Calculated properties

compound & symmetry & case & functional & remark & result \\
\hline
rocksalt TiC & - & substitutional S on the C site (S_C), 1 in 27 & r2SCAN meta-GGA & - & DOS within ~0.4 eV of E_F 0.171 states/eV per atom \\
Ag2CuSnSe4 & I-42m & - & DFT (PBEsol) & - & lowest ω_opt(Γ) (< 0 if imaginary) 47.95 cm-1 \\
Rb4IrO4 & I4/m, No. 87 & (100) surface, 16.3 Å film & r2SCAN meta-GGA & not the ground state & total magnetic moment per atom 0.33 μB per atom \\
Ta4Nb5Rh & P4/mmm, No. 123 & (101) surface, 9.6 Å film & HISS & doubtful: it includes the strain energy of another functional's geometry & specific surface energy 2.76 J m-2 \\